tetragonal Rb2NaMnF6 in I4/mmm; HSE06; theoretical electronic band gap: 3.5 eV
tetragonal Li2ZrTiRh2Sn2 in P-4m2; r2SCAN; theoretical electronic band gap: 1.2 eV
rhombohedral Ca2P2Se6 in R-3; HSE06; theoretical electronic band gap: 3.2 eV
Pb2OsO5 in Immm; HSE06; theoretical electronic band gap: 0.0 eV
cubic CoNiP in F-43m; HSE06; theoretical electronic band gap: 0.0 eV
triclinic V3OF11 in P1; r2SCAN+U+rVV10; theoretical electronic band gap: 1.8 eV
TcSbO2F8 in P21/c; HSE06; theoretical electronic band gap: 5.0 eV
tetragonal B2AsP in I-42d; HSE06; theoretical electronic band gap: 1.9 eV